low-density amorphous InGaZnO$_{4}$ (5.53 g/cm³), O atom (bonded to 2 In and 1 Zn; 3.77 Å from the defect) at an O vacancy (charge +2; the missing O was bonded to 3 In and 1 Ga; nearest metals Ga at 2.1 Å, In at 2.4 Å, In at 2.4 Å, In at 2.6 Å and In at 3.1 Å) by DFT-r2SCAN (remark: such values missed their lab check; a learned potential made the glass) -> ¹⁷O quadrupolar coupling constant C_Q 4.49 MHz, quadrupolar asymmetry 0.69